- orthorhombic cesium silver selenide CsAgSe in Cmcm, no. 63: r²SCAN (remark: without LO-TO splitting) ω_max(Γ) 262 cm⁻¹
- GdAuOSe in P4/nmm: GGA-PBEsol (remark: without LO-TO splitting) ω_max(Γ) 474 cm⁻¹
- monoclinic NaSbSe2 in C2/c, no. 15: GGA-PBEsol mean distance between the selenium site and the 6 closest atoms 2.955 Å
- tetragonal Ni7GeAs2 in I4/mmm, no. 139: SCAN mean atomic volume 12.1 A^3/atom
- tetragonal nickel thallium arsenide Ni5TlAs in P4/mmm, no. 123: PBEsol+DMFT maximum dynamically screened moment of a d shell in the paramagnetic state 0.069 μB, largest instantaneous d-electron local moment 0.986 μB, QP mass enhancement 1.469
- rhombohedral PoSe2 in R-3m, no. 166, uniaxially strained by +1% along [1-100]: HSE calculated minimum direct energy gap 0.791 eV
- rhombohedral ZnGa2GeO6 in R3, no. 146: LDA mean atomic volume 9.6 A^3/atom
- orthorhombic K4Cu2AsSb in Amm2, no. 38: DD-RSH-CAM calculated band gap Eg 1.95 eV
- trigonal intermetallic Mn2Pt3Zn in P-3m1, no. 164: BEEF-vdW (remark: not the ground state) DOS within ~0.4 eV of EF 0.496 states/eV per atom, DOS spin polarization near EF -28.55 %, maximum spin magnetic moment on a single atom 3.929 μB
- rhombohedral intermetallic Fe3Co2Al3 in R3m, no. 160, under an applied pressure of 3 GPa: BEEF-vdW calculated band gap Eg 0.00 eV
- cubic intermetallic CoNiAl2 in Fm-3m, no. 225: HSE mean atomic volume 11.9 A^3/atom
- VTi3S4Te4 in P3m1: PET-OMat-S (machine-learned potential) (remark: doubtful: it includes the strain energy of another functional's geometry) ΔEf -0.90 eV atom⁻¹